At the harmonic transition-state theory on rev-vdW-DF2 level, the reaction Al(acac)(CH3)2* → Al(CH3)2* + acac* on Al-terminated θ-CuAl2(001) (acac: acetylacetonate) (remark: this method missed its lab check on barriers) shows a log10(kf/s⁻¹) at 200 °C of 3.6, a log10(kf/s⁻¹) at 300 °C of 5.2, a log10(kf/s⁻¹) at 400 °C of 6.3 and a base-10 logarithm of the reactive sticking coefficient at 300 °C of 0.0.

At the harmonic transition-state theory on rev-vdW-DF2 level, cyclo[C(CH2CH3)CH2CH2CH2CH2]* + * → cyclo[C(CH2CH3)CH2CH2CH2CH]* + H* over Ir(211) (remark: this method missed its lab check on barriers) shows a log10(kf/s⁻¹) at 200 °C of 13.0, a log10(kf/s⁻¹) at 300 °C of 13.1, a log10(kf/s⁻¹) at 400 °C of 13.1 and a log10 of the reverse rate constant in s⁻¹ at 300 °C, per site at unit coverages of 3.2.

According to harmonic transition-state theory on r2SCAN+rVV10//rev-vdW-DF2, CHCHCCH* dissociation to CHCCHC* + H* at the (10-15) surface of ruthenium (remark: the same calculation in rev-vdW-DF2 missed its lab check on barriers) has a log10(kf/s⁻¹) at 200 °C of 10.4, a log10(kf/s⁻¹) at 300 °C of 10.9, a log10(kf/s⁻¹) at 400 °C of 11.3 and a log10 of the reverse rate constant in s⁻¹ at 300 °C, per site at unit coverages of 7.9.

At the harmonic transition-state theory on rev-vdW-DF2 level, CH2NH* → CH2* + NH* on Mo(111) (remark: this method missed its lab check on barriers) shows a log10(kf/s⁻¹) at 200 °C of 4.6, a log10(kf/s⁻¹) at 300 °C of 6.1, a log10(kf/s⁻¹) at 400 °C of 7.1, a log10 of the reverse rate constant in s⁻¹ at 300 °C, per site at unit coverages of 0.7 and a base-10 logarithm of the reactive sticking coefficient at 300 °C of 0.0.

At the harmonic transition-state theory on optB88-vdW//rev-vdW-DF2 level, dissociation of adsorbed C2H2 into 2 adsorbed CH on Co(0001) (remark: the same calculation in rev-vdW-DF2 missed its lab check on barriers) shows a log10(kf/s⁻¹) at 200 °C of 0.8, a log10(kf/s⁻¹) at 300 °C of 3.0, a log10(kf/s⁻¹) at 400 °C of 4.5, a log10 of the reverse rate constant in s⁻¹ at 300 °C, per site at unit coverages of 6.1 and a base-10 logarithm of the reactive sticking coefficient at 300 °C of 0.0.

At the harmonic transition-state theory on RPBE//rev-vdW-DF2 level, the reaction Ni(dmap)2* + H* → Ni(dmap)* + Hdmap* on Ni(111) (Hdmap: 1-dimethylamino-2-propanol, dmap: 1-dimethylamino-2-propoxide) (remark: the saddle is only one stage's, and another may be higher; DFT didn't follow the whole path) shows a log10 k_fwd (s⁻¹ per site, unit coverages) at 200 °C of 3.2, a log10 k_fwd (s⁻¹ per site, unit coverages) at 300 °C of 5.0, a log10 k_fwd (s⁻¹ per site, unit coverages) at 400 °C of 6.3 and a log10 of the reverse rate constant in s⁻¹ at 300 °C, per site at unit coverages of 3.4.

According to harmonic transition-state theory on r2SCAN+rVV10//rev-vdW-DF2, the surface reaction NH3(ads) + Cl(ads) → NH2(ads) + HCl(ads) on Co/Si-terminated CoSi2(110) (remark: the same calculation in rev-vdW-DF2 missed its lab check on barriers) has a log10 k_fwd (s⁻¹ per site, unit coverages) at 200 °C of -0.4, a log10 k_fwd (s⁻¹ per site, unit coverages) at 300 °C of 1.8, a log10 k_fwd (s⁻¹ per site, unit coverages) at 400 °C of 3.4 and a log10 of the reverse rate constant in s⁻¹ at 300 °C, per site at unit coverages of 8.0.

According to harmonic transition-state theory on RPBE//rev-vdW-DF2, CFO* dissociation to CF* + O* at the (111) surface of copper has a log10(kf/s⁻¹) at 200 °C of -13.1, a log10(kf/s⁻¹) at 300 °C of -8.7, a log10(kf/s⁻¹) at 400 °C of -5.6 and a log10 of the reverse rate constant in s⁻¹ at 300 °C, per site at unit coverages of 5.5.

At the harmonic transition-state theory on r2SCAN+rVV10//rev-vdW-DF2 level, RhI2* dissociation to RhI* + I* at the (111) surface of rhodium (remark: the same calculation in rev-vdW-DF2 missed its lab check on barriers; the saddle has no imaginary mode on a rigid slab; the slab's lower magnetic state isn't used) shows a log10(kf/s⁻¹) at 200 °C of 8.4, a log10(kf/s⁻¹) at 300 °C of 9.1, a log10(kf/s⁻¹) at 400 °C of 9.6 and a log10 of the reverse rate constant in s⁻¹ at 300 °C, per site at unit coverages of 11.7.

According to harmonic transition-state theory on r2SCAN+rVV10//rev-vdW-DF2, surface decomposition of NiCl2* to NiCl* + Cl* on the Si termination of NiSi2(111) (remark: the same calculation in rev-vdW-DF2 missed its lab check on barriers; it probably has a faster way to split) has a log10(kf/s⁻¹) at 200 °C of 13.0, a log10(kf/s⁻¹) at 300 °C of 12.9, a log10(kf/s⁻¹) at 400 °C of 12.8, a log10 of the reverse rate constant in s⁻¹ at 300 °C, per site at unit coverages of 3.3 and a base-10 logarithm of the reactive sticking coefficient at 300 °C of 0.0.

According to harmonic transition-state theory on RPBE//rev-vdW-DF2, the cyclo[CH(SiI3)CHCHCHCH](a) → cyclo[CH(SiI2)CHCHCHCH](a) + I(a) step on a NbSi2(10-12) slab with Si termination (remark: the surface itself rearranges; the barrier may be too low, as DFT didn't follow the whole path; the reactant is unbound in this method, so this means little) has a log10(kf/s⁻¹) at 200 °C of 6.5, a log10(kf/s⁻¹) at 300 °C of 7.7 and a log10(kf/s⁻¹) at 400 °C of 8.5.

According to harmonic transition-state theory on RPBE//rev-vdW-DF2, the reaction HfBr* → Hf* + Br* on Si-terminated HfSi(210) (axes b < c < a) has a log10(kf/s⁻¹) at 200 °C of 1.1, a log10(kf/s⁻¹) at 300 °C of 3.1, a log10(kf/s⁻¹) at 400 °C of 4.5 and a log10 of the reverse rate constant in s⁻¹ at 300 °C, per site at unit coverages of 11.2.

At the harmonic transition-state theory on r2SCAN+rVV10//rev-vdW-DF2 level, the dissociation of adsorbed MoNF3 into adsorbed MoNF2 and F on Mo/N-terminated β-Mo2N(001) (remark: the same calculation in rev-vdW-DF2 missed its lab check on barriers) shows a log10(kf/s⁻¹) at 200 °C of 3.9, a log10(kf/s⁻¹) at 300 °C of 5.5, a log10(kf/s⁻¹) at 400 °C of 6.6 and a log10 of the reverse rate constant in s⁻¹ at 300 °C, per site at unit coverages of 10.1.

At the harmonic transition-state theory on RPBE//rev-vdW-DF2 level, the reaction CCCC* → CCC* + C* on Ni-terminated δ-Ni2Si(100) (axes b < a < c) shows a log10(kf/s⁻¹) at 200 °C of -8.5, a log10(kf/s⁻¹) at 300 °C of -4.8, a log10(kf/s⁻¹) at 400 °C of -2.2 and a log10 of the reverse rate constant in s⁻¹ at 300 °C, per site at unit coverages of 3.4.

At the harmonic transition-state theory on rev-vdW-DF2 level, the reaction Al(C2H5)F* → Al(C2H5)* + F* on Al/Ni-terminated NiAl(110) (remark: this method missed its lab check on barriers) shows a log10(kf/s⁻¹) at 200 °C of 5.2, a log10(kf/s⁻¹) at 300 °C of 6.8, a log10(kf/s⁻¹) at 400 °C of 7.8 and a log10 of the reverse rate constant in s⁻¹ at 300 °C, per site at unit coverages of 13.1.

At the harmonic transition-state theory on RPBE//rev-vdW-DF2 level, decomposition of surface-bound CH3NH2 to CH3* and NH2* on Ru/Si-terminated CsCl-type RuSi (110) shows a log10(kf/s⁻¹) at 200 °C of -11.9, a log10(kf/s⁻¹) at 300 °C of -7.5, a log10(kf/s⁻¹) at 400 °C of -4.5, a log10 of the reverse rate constant in s⁻¹ at 300 °C, per site at unit coverages of -4.0 and a base-10 logarithm of the reactive sticking coefficient at 300 °C of -20.6.